{"formula": "Tl2Cu(CO3)2", "sg": "P21/c", "xc": "r²SCAN", "elastic constant (C46) [GPa]": -5.5}
{"formula": "CrRh", "sg": "Pmma", "xc": "r²SCAN", "elastic constant (C44) [GPa]": 102, "elastic constant (C55) [GPa]": 52.0, "elastic constant (C66) [GPa]": 98.8}
{"formula": "Au2GaMg8", "sg": "C2/m", "xc": "r²SCAN", "elastic constant (C44) [GPa]": 44.1, "elastic constant (C55) [GPa]": 17.0, "elastic constant (C66) [GPa]": 29.0, "elastic constant (C15) [GPa]": -9.1, "elastic constant (C25) [GPa]": 1.7, "elastic constant (C35) [GPa]": 6.4}
{"formula": "TeF6", "sg": "Pnma", "xc": "r²SCAN+rVV10", "elastic constant (C44) [GPa]": 8.7, "elastic constant (C55) [GPa]": 7.2, "elastic constant (C66) [GPa]": 7.7}
{"formula": "Ag2CuGeS4", "sg": "I-4", "xc": "r²SCAN", "elastic constant (C16) [GPa]": -1.4}
{"formula": "AlCu2InS4", "sg": "I-42m", "xc": "r²SCAN", "elastic constant (C11) [GPa]": 109, "elastic constant (C12) [GPa]": 72.8, "elastic constant (C13) [GPa]": 66.6, "elastic constant (C33) [GPa]": 105, "elastic constant (C44) [GPa]": 43.0, "elastic constant (C66) [GPa]": 48.5}
{"formula": "GaPTeSe3", "sg": "P1", "xc": "r²SCAN+rVV10", "elastic constant (C24) [GPa]": -4.5, "elastic constant (C25) [GPa]": 3.0, "elastic constant (C26) [GPa]": -2.6, "elastic constant (C34) [GPa]": -2.9, "elastic constant (C35) [GPa]": 3.2, "elastic constant (C36) [GPa]": 1.2}
{"formula": "lanthanum mononitride", "sg": "Pmmn", "xc": "r²SCAN", "elastic constant (C11) [GPa]": 204, "elastic constant (C12) [GPa]": 93.2, "elastic constant (C13) [GPa]": 59.7, "elastic constant (C22) [GPa]": 203, "elastic constant (C23) [GPa]": 87.6, "elastic constant (C33) [GPa]": 202}